compound & space group & system & method & result \\
\hline
Li2Ba2PuO6 & #166 & - & r2SCAN+U & calculated band-gap energy 1.33 eV \\
ZrRhPd & #8 & - & DFT (r2SCAN) & mean Bader charge on zirconium atoms 1.71 e; mean Bader charge on rhodium atoms -0.95 e; mean Bader charge on palladium atoms -0.76 e \\
(C2H6OS)(CH2Cl2) & P-1 & - & r2SCAN+rVV10 & bulk modulus B 10 GPa \\
La4RuCu3 & P4/mmm & - & DFT (r2SCAN) & La-5d N(E_F) per eV per La atom 0.83; La-4f N(E_F) per eV per La atom 0.11; Ru-4d N(E_F) per eV per Ru atom 0.70; Cu-3d N(E_F) per eV per Cu atom 0.12 \\
KBi2SbO6 & #146 & - & DFT (r2SCAN) & ⟨V_Bader⟩(K) 17.6 Å³; ⟨V_Bader⟩(Bi) 19.6 Å³; ⟨V_Bader⟩(Sb) 9.6 Å³; ⟨V_Bader⟩(O) 15.2 Å³ \\
NaAgGaCl5 & C2/c & - & r2SCAN+rVV10 & electric field gradient V_zz at Ga 2.49 ×10²¹ V/m²; asymmetry parameter of the electric field gradient at Ga 0.43; magnitude of e²qQ/h at the Ga site 10.3 MHz; highest NQR transition frequency for Ga 5.30 MHz \\
Sc3Ni2RuGa3 & #189 & - & DFT (r2SCAN) & occupation n_3d per Sc atom 1.9; occupied Sc 3d band center relative to the Fermi level -2.06 eV; occupation n_3d per Ni atom 8.9; occupied Ni 3d band center relative to the Fermi level -1.93 eV; occupation n_4d per Ru atom 7.5; occupied Ru 4d band center relative to the Fermi level -2.19 eV \\
BaPd2As2 & #11 & - & DFT (r2SCAN) & volume per atom 21.2 Å³ per atom \\
TiV2Co & #71 & - & DFT (r2SCAN) & ε_2^inter(3 eV) 24; ε_2^inter(5 eV) 8.8 \\
C8H18Cu2I2N2 & #14 & - & DFT (r2SCAN) & band gap E_g neglecting spin-orbit coupling (r2SCAN) 2.96 eV \\
Ba2LaTaO6 & R-3 & - & hybrid DFT (HSE06) & calculated minimum direct band gap 5.28 eV; calculated band gap with SOC 5.13 eV; calculated spin-orbit-corrected direct band-gap energy 5.27 eV \\
Sr2ScUO6 & #14 & - & r2SCAN+U shifted to the HSE06 gap & refractive index (589 nm, 21° from c) 2.01; RI at 589 nm (along b) 2.01; refractive index at 589 nm for light polarized at 14° to a 2.02 \\
SrBi2Cu2O4Te2 & #139 & - & r2SCAN+rVV10 & small-sphere absorption in water over the 400–700 nm range 4.4 μm²/μm³; small-sphere absorption in water over the 700–1350 nm range 21 μm²/μm³ \\
K5CuP2 & R-3m & - & r2SCAN+rVV10 & m_e* (∥ ab) 0.30 m_0; electron effective mass along the c axis 0.27 m_0 \\
Ti3RhZn2 & #99 & - & DFT (r2SCAN) & volume per atom 15.2 Å³ per atom \\
ordered Na0.5Li1.5CeSe3 & #12 & - & DFT (r2SCAN) & volume per atom 23.8 Å³ per atom \\
CsLaMgSe3 & #63 & - & r2SCAN+rVV10 & electron effective mass 0.77 m_0 \\
SrAgAs & #189 & - & DFT (r2SCAN) & occupation n_4d per Ag atom 9.9; occupied Ag 4d band center relative to the Fermi level -4.74 eV; occupation n_4s per As atom 1.8; occupied As 4s band center relative to the Fermi level -10.62 eV; occupation n_4p per As atom 4.6; occupied As 4p band center relative to the Fermi level -2.31 eV \\
TiCoRhSi & F-43m & - & DFT (r2SCAN) & ⟨V_Bader⟩(Ti) 8.8 Å³; ⟨V_Bader⟩(Co) 12.0 Å³; ⟨V_Bader⟩(Rh) 17.4 Å³; ⟨V_Bader⟩(Si) 13.2 Å³ \\
BaMg5Si2 & Immm & - & DFT (r2SCAN) & CIELAB lightness L* 79; redness (a*) 0.00; yellowness (b*) -3; CIELAB chroma 3 \\
Ca3BiRu4O14 & #166 & 99Ru Mössbauer effect & DFT (r2SCAN) & mean IS (vs. metallic Ru) -0.07 mm/s \\
La2MgHf & #123 & - & DFT (r2SCAN) & plasma energy 3.87 eV; square root of the mean-square Fermi velocity 4.15 ×10⁵ m/s; ρ·λ 14.5 ×10⁻¹⁶ Ω m²; lowest plasma frequency ω_p 2.75 eV; max. plasma freq. 4.33 eV; resistivity–mean free path product along the best axis 11.8 ×10⁻¹⁶ Ω m² \\
Cs3As2Br6Cl3 & #164 & - & r2SCAN+rVV10 & mean Bader charge on cesium atoms 0.86 e; mean Bader charge on arsenic atoms 1.14 e; mean Bader charge on bromine atoms -0.48 e; mean Bader charge on chlorine atoms -0.65 e \\
RbNa2MoO4 & #121 & - & r2SCAN+U & mean Bader charge on rubidium atoms 0.84 e; mean Bader charge on sodium atoms 0.87 e; mean Bader charge on molybdenum atoms 2.41 e; mean Bader charge on oxygen atoms -1.25 e \\